With a mean-field microkinetic model on r2SCAN+rVV10//rev-vdW-DF2 (worse than guessing on published processes), we obtain for thermal-mode ALD Ni on Ni(111) (precursor: NiCl2, co-reactant: H2) (doses: 10 Pa for 2 s then 100 Pa for 10 s, with 5 s purges) (remark: this model missed its lab check; growth may be false or begin too cold, as the functionals may put it too far downhill; self-limited growth) a net Ni loading per cycle at T = 200 °C of 0.27 atoms/nm², a net Ni loading per cycle at T = 300 °C of 2.1 atoms/nm² and a net Ni loading per cycle at T = 400 °C of 2.4 atoms/nm².